Crystal, Space group, Case, Method, Remark, Result
diamond-cubic Ge, Fd-3m, "Cu on Ge's site, at the measured lattice, charge -1, spin 1, about C3v symmetry, nucleus: Ge with 1 Cu at 2.31 Å and 3 Ge at 2.45 Å, 2.31 Å from the atom with the most spin", PBEsol on HSE06 geometries, "the ground state is unsure; probably depends on the cell's size; sensitive to the k-mesh; rough, as it's sensitive to the k-mesh; the isotropic part lacks core polarization", isotropic ⁷³Ge hyperfine constant 2.83 MHz; anisotropic ⁷³Ge hyperfine coupling constant b (A∥ = a + 2b) 0.06 MHz
cubic HfN, #225, "one extra Be atom, having replaced one N by kick-out, that N pushed off its site", r2SCAN, -, QTAIM atomic charge q(Be) -0.40 e; local magnetic moment on Be 0 Bohr magnetons; relaxation volume ΔV_rel 16.1 Å³; minimum Be-N distance 1.55 Å
Ga2S2Se quintuple layer of α-In2Se3 type (Se-Ga-S-Ga-S from the top), -, "AbBaC-stacked and polar, strained to the lattice of the polar form, which has its tetrahedral metal below", PBEsol, not checked against measurements, energy difference ΔE with respect to the polar phase 9.83 meV per 5-atom cell
interstitial C near the SiO2 interfaces with the +c and −c polar faces of 4H-SiC (interface model 3), -, "0.6 Å deep in amorphous SiO2 (interface 2, C-face 4H-SiC(000-1)/SiO2), Q = +2: 1 C, 1 O, Q = -2: 1 C, 1 H, 1 O, 1 Si", HISS, one site in one model; includes a wider rearrangement of the stack; the same calculation in HSE06 missed its lab check, "spacing of the (q/q−1) and (q+1/q) charge transition levels, U_eff = ε(q/q−1) − ε(q+1/q), at q = +1 -0.75 eV"
α-cristobalite SiO2(101) with 4.9 single silanols per nm², -, "reaction O-Co(iPr-amd)* + H2S → O-Co(SH)* + HiPr-amd (co-reactant's ligand exchange; following O-H* + Co(iPr-amd)2 → O-Co(iPr-amd)* + HiPr-amd; the grafted Co is bonded to one O and one OH of the surface; iPr-amd = N,N'-diisopropylacetamidinato), 1.63 nm² cell", r²SCAN+rVV10, not checked against measurements; the reference surface isn't in its lowest form; the reference surface relaxed to a lower form, "adsorption energy of the reactant before it reacts (negative values mean binding) -0.50 eV; E(separated products) − E(separated reactants) 0.32 eV; reaction energy at the most stable site found, from separated reactants to separated products 0.25 eV; energy of reaction from isolated reactants to adsorbed products, before any product desorbs -0.96 eV; energy cost of desorbing the gaseous product from the surface 1.28 eV"
a-InGaZnO4 cooled at a rate of 3 × 10¹² K/s, -, "In atom (neighbours O at 2.09, 2.11, 2.13, 2.18 and 2.23 Å; nearest metal Zn at 2.97 Å; 2.16 Å from the defect) at an O vacancy with one H 2.5 Å away (charge 0; as H on metal; the missing O was bonded to 3 In; the metals nearest to the vacant site are In at 2.1 Å, In at 2.1 Å, In at 2.2 Å, Zn at 2.9 Å and Ga at 3.5 Å)", HSE06 on r²SCAN geometries, a learned potential made the glass; it may ionize in a larger cell; this form is never the stable one in HSE06, local s spin magnetization inside the PAW sphere 0.032 electrons; p-orbital spin population in the atom's PAW sphere 0.027 electrons; l = 2 spin population in the atom's PAW augmentation sphere 0.007 electrons
reaction SiH3CH3* → CH3* + SiH3* on Co/Si-terminated CoSi(100) precovered with 1.9 (EtCp) per nm², -, lateral cell area: 1.56 nm², harmonic transition-state theory on RPBE//rev-vdW-DF2, -, "log₁₀(k_−1/s⁻¹), reverse step, per site with θ = 1 for each reacting adsorbate, T = 300 °C 3.9; log10 γ (reaction probability per gas-phase collision with the surface, no blocking by the layer, 300 °C) -10.9"
reaction Rh(Me-amd)(CO)2* + O* → Rh(Me-amd)(CO)* + CO2* on Rh(111) precovered with 10.2 O per nm², -, "1.57 nm² cell, Me-amd: N,N'-dimethylacetamidinate", harmonic transition-state theory on rev-vdW-DF2, "this method missed its lab check on clean surfaces' barriers; the barrier may be too high, as the path starts above the reactants' lowest state; the barrier may be too low, as DFT didn't follow the whole path; a lower path may have been missed; DFT didn't follow the whole path; may be too fast, as any rise to the separated fragments isn't counted", base-10 logarithm of the per-site forward rate constant in s⁻¹ at 200 °C and unit coverages -1.6; base-10 logarithm of the per-site forward rate constant in s⁻¹ at 300 °C and unit coverages 1.0; base-10 logarithm of the per-site forward rate constant in s⁻¹ at 400 °C and unit coverages 2.8
amorphous Ta75Si25 with one added In atom, -, "relaxation started from the biggest holes in the network, averaged over sites", r2SCAN, this method missed its lab check; a learned potential made the glass; some hops don't start from their lowest state; single hops understate the barrier to diffusion, "activation energy of the lowest-barrier elementary jump 1.20 eV; E_sol(TS) of the lowest-barrier hop, ref. bulk In 3.79 eV"
HfZrO4, Pc, "La on Zr's site next to Ti on Hf's site, polar orthorhombic phase, Hf and Zr in alternate (001) planes, charge -2, spin 1/2, about C1 symmetry", DD-PBE0 on HSE06 geometries, -, combined contribution of all hafnium atoms to the net spin magnetisation 0.01 electrons; combined contribution of all lanthanum atoms to the net spin magnetisation 0.00 electrons; combined contribution of all oxygen atoms to the net spin magnetisation 0.08 electrons; combined contribution of all titanium atoms to the net spin magnetisation 0.89 electrons; combined contribution of all zirconium atoms to the net spin magnetisation 0.01 electrons
bare rutile TiO2(110), -, "surface O atom (bonded to 2 Ti, and to Mo of the adsorbate; 0.1 Å above the adsorbate-free surface's top heavy atom) beside reacted MoO2Cl2 (split into ClMoO2 (on O and Ti) and Cl (on Ti)), coverage 0.87 per nm²", r²SCAN on r²SCAN+rVV10 geometries, other products may be lower, "O Bader charge (ground state) -1.10 e; net Bader charge of the core-ionized oxygen atom, core-hole charge included -0.72 e"
[Ni(CH2N5)2(OH)(H2O)3]⁻ dissolved in water, -, "octahedral, triplet, ligand bound by 2 ring N; ligand, in any protonation state: 5-aminotetrazolate", B3LYP-D4/C-PCM with 12 explicit outer waters, a species may have a lower form, Ni–N(ligand ring) bond length (mean) 2.094 Å; average nickel–hydroxide bond distance 2.056 Å; average nickel–water bond length 2.161 Å; number of solute–outer water hydrogen bonds with the solute as donor 7; total number of HBs accepted from the outer solvating waters 8
"Si-C bond oxidation by H2SO5(aq) (low-k organosilicate, cluster model Si(OSiH3)2(OH)-CH3)", -, stepwise oxidation by 1 molar preassociated etchant with 3 added explicit waters, ωB97M-V/C-PCM//B3LYP-D4, "this method missed its lab check; the change with temperature is unreliable; B3LYP-D4 and ωB97M-V disagree, so the saddle may be misplaced; probably too high, as this functional overestimates saddles with a long O-O bond", log10 of the per-bond transition state theory rate in s⁻¹ at 80 °C with 1 M preformed etchant complex -14.7; log10 of the per-bond transition state theory rate in s⁻¹ at 130 °C with 1 M preformed etchant complex -12.7
crystalline InGaZnO4 (R3m) containing 7.7×10²⁰ cm⁻³ of substitutional B on 6.25% of the In positions, -, "Ga and Zn in separate layers, periodic neutral dopants, undoped r2SCAN lattice, site symmetry 3m, no SOC", LAK on r²SCAN geometries, "not checked against measurements; another form is close in energy, and other methods may prefer it", "energy shift of the top of the valence band on doping, with the cores of the host atoms lined up 0.019 eV; remaining spectral weight at the top of the valence band 97 %; percentage contribution of boron to the valence band maximum (VBM) 0.0 %; host-core-aligned shift of the conduction band minimum (CBM) with doping -0.016 eV; spectral weight retained by the conduction band edge 97 %; B contribution to the conduction band minimum 0.4 %"
fluorosilicate glass (SiOF) with 7% F (modelled as Si36F8O68), -, "reaction Si-O + HBr → Si-Br + H-O of one molecule with one Si-O bond, at one 1.62 Å bond picked for a low transition state, with the attacked Si bonded to 1 F and 3 O, and the leaving O to 2 Si at an angle of 122° to the bond", rev-vdW-DF2 on r²SCAN+rVV10 geometries, the same calculation in r2SCAN+rVV10 missed its lab check on reaction energies; the glass is a bond-switching model; the attacked bond doesn't fully break, "energy change on reaction, starting from the free gas and the gas-free glass (negative when favoured) 0.48 eV"
Ru(acac)2(CO)2 adsorbed on Al-terminated RuAl(100), -, acac: acetylacetonate, detailed balance with unit sticking on r²SCAN+rVV10//rev-vdW-DF2, the same calculation in rev-vdW-DF2 missed its lab check on binding energies, log10(k_d/s⁻¹) for desorption at 200 °C -27.0; log10(k_d/s⁻¹) for desorption at 300 °C -18.7; log10(k_d/s⁻¹) for desorption at 400 °C -12.9
intermediate in the gas-phase protonolysis reaction Rh(CH2CHCH2)(CO)2 + PH3 → Rh(PH2)(CO)2 + CH3CHCH2, -, "S = 0, its only reacting bonds being the original Rh–C and the newly formed Rh–P", r²SCAN-D4//ωB97X-D3(BJ), not checked against measurements, enthalpy relative to the separated reactants at 298 K 15.4 kJ/mol
the aqueous cleavage of the Si-N bond of Si(OPO(OH)2)(OH)2-NHSiH3 (a cluster model of nitride in phosphoric acid) by HO2⁻ (keeping its O-O bond), -, "3 further explicit waters, etchant at 1 mol/L, associative path", r²SCAN-D4/SMD//B3LYP-D4, this method missed its lab check; ωB97M-V's Si-N barriers are far below those from measured etch rates, "Gibbs energy of activation at 25 °C taken as the largest increase from the reactants or any preceding minimum 44.9 kJ/mol; log10 k (Eyring, per bond, k in s⁻¹, 25 °C, 1 M etchant) 4.9"
regular Si-Si bond with added OH near the interface of nitrided SiO2 on Si(001), -, "in the silicon, 1.2 Å away from interface 1", r2SCAN, one site in one model; one charge is only metastable; a lower structure may be missing; its rebonding leaves an atom further out short of a bond; the defect moves or rebonds away from this site; the same calculation in HSE06 missed its lab check, "trap energy E_T − E_V for the +1/0 transition, referenced to the Si valence band 1.01 eV"
Sc–O bond cleavage in ScF2(H2O)-OSc(OH)2(H2O) (a cluster model of Sc2O3) by H3PO4 in aqueous solution, -, "1 M etchant, 3 extra explicit solvent waters, competing path to the lowest found, bond from metal to incoming group forms first", PBE0-D3(BJ)/SMD//B3LYP-D4, "this method missed its lab check; the metal has fewer neighbors than in many solids, so may react far more easily than its film; the metal may hold too few waters; ωB97M-V's barriers on metals are below measured ones; forms with a further bridge, which can be much lower, were left out", Gibbs energy of activation at 25 °C taken as the largest increase from the reactants or any preceding minimum 41.2 kJ/mol
fluorinated α-Al2O3 (0001) surface bearing 15.3 bridging F atoms/nm², -, "recoil ejection of O from the surface, 25° off-normal (outward) kick at a random open azimuth on the O atom 2.07 Å under the highest atom, 4-fold O-Al bonded to the surface, 1.37 nm² surface cell at 0 K", PBEsol on r²SCAN geometries, not checked against measurements, unrelaxed removal energy of neutral O (all atoms fixed) 10.42 eV
2H-WSe2, -, "O_Se-Cl_Se associate, 2H polytype, at the measured lattice, charge 0, Cs symmetry, atom: the defect's Cl, with 3 W and 1 O as neighbours", r2SCAN, -, single-atom spring constant k_max along the stiffest direction with all other atoms clamped 9.94 eV/Å²; intermediate principal value of the onsite force-constant tensor Φ_ii (all other atoms clamped) 7.54 eV/Å²; minimum principal value of the onsite force-constant tensor Φ_ii (all other atoms clamped) 2.96 eV/Å²
β-Si3N4(0001) with 6.0 F and 6.0 NH per nm², -, "one impact of a neutral 25 eV Ar atom, incident along the normal, on a line that passes 0.15 Å from H 0.7 Å above the top and 0.52 Å from N 0.2 Å below the top, slab at 0 K", PBEsol on r²SCAN geometries, "not checked against measurements; the slab is thin for this impact; one trajectory, not a mean", residual energy change ΔE (relaxed slab and departed species at rest minus unperturbed slab and free projectile) 1.89 eV
amorphous indium gallium zinc oxide with an atomic ratio of In:Ga:Zn = 1:2:1, -, "Ga atom (bonded to 4 O at 1.82 to 1.89 Å) (the 3rd highest in coupling of 3 such), pristine, quenched model 6", r2SCAN, such values missed their lab check; a learned potential made the glass, nuclear quadrupole coupling constant C_Q of ⁷¹Ga -15.0 MHz; EFG tensor asymmetry 0.50
amorphous indium gallium zinc oxide with an atomic ratio of In:Ga:Zn = 3:1:1, -, "In atom (bonded to 6 O; 3.94 Å from the defect) at interstitial H (charge -1; as H on metal; nearest metals Zn at 1.6 Å, In at 2.3 Å, In at 2.6 Å, Zn at 3.7 Å and Ga at 3.7 Å)", r2SCAN, "not checked against measurements; a learned potential made the glass; usually not the lowest form at this charge; includes a lasting rearrangement of the glass; without the cell's charged background, about 0.2 eV higher per unit of positive charge; with the core hole its sign may differ", "In 1s binding energy shift without final-state effects, relative to the In average in the defect-free film -0.19 eV; initial-state contribution to the In 1s binding energy shift, referenced to the same atom with no defect present 0.02 eV"
1T-HfS2, P-3m1, Si on S's site, G0W0 from r²SCAN + r²SCAN+rVV10 relaxation energies, a charge may not be stable; a doubtful quasiparticle; not converged with the cell's size; not checked against measurements, double acceptor level (1-/2-) above E_v 1.96 eV
bare monoclinic HfO2(001), -, "C atom (in C3H9Si; bonded to 3 H and Si; C-Si 1.86 Å; one of 2 alike) of reacted SiHMe3 (split into C3H9Si (on Hf and O) and H (on Hf)), coverage 0.95 per nm²", r²SCAN ΔSCF on r²SCAN+rVV10 geometries, "not checked against measurements; the surface is metastable, as it has a lower form; other products may be lower", core-level C 1s binding-energy shift (relative to C bonded to 3 H and Si in gaseous SiHMe3) -0.28 eV; initial-state part of the C 1s shift (relative to C bonded to 3 H and Si in gaseous SiHMe3) 0.81 eV; final-state (screening) part of the C 1s shift (relative to C bonded to 3 H and Si in gaseous SiHMe3) -1.09 eV
GaN(10-10) with 1 ML NH2 atop surface Ga and 1 ML H atop surface N (one per site), -, "band of the wag of NH2 bonded to Ga and Hf (one mode per cell) at the reacting site after the step N-H* + HfCl4 → N-HfCl3* + HCl, A_cell = 1.0 nm²", r²SCAN+rVV10, not checked against measurements; the product may have lower forms, IR band intensity per simulation cell (electric field along the surface normal) 24 km/mol
a single Ta adatom on monolayer WS2, -, -, r²SCAN+rVV10, "this method missed its lab check on metal adatoms; the adatom is metastable, as it's lower once it enters or rearranges the surface", adsorption energy relative to the free atom (negative = bound) -2.349 eV
MoI4···CH3CH(CH3)OH reactant complex on the gas-phase protonolysis pathway to Mo(CH3CH(CH3)O)I3 + HI, -, triplet electronic state, ωB97M-V//ωB97X-D3(BJ), not checked against measurements, enthalpy relative to the separated reactants at 298 K -71.3 kJ/mol
gas-phase conversion of WH(O)F3 to WH2(O)F2 via protonolysis by H2 with release of HF, -, -, PBE0-D3(BJ)//ωB97X-D3(BJ), the same calculation in ωB97M-V missed its lab check on transition metals' reaction enthalpies, enthalpy of reaction at 298 K 99.8 kJ/mol
In3AlAs4, P-43m, "Ca on In's site, an ordered alloy", r²SCAN+rVV10 with HSE06 band edges + a polaron self-interaction correction, "spin-orbit coupling matters here, and is left out; may be too deep; this method missed its lab check", acceptor level (0/1-) above E_v 0.13 eV; acceptor level (0/1-) below E_c 0.91 eV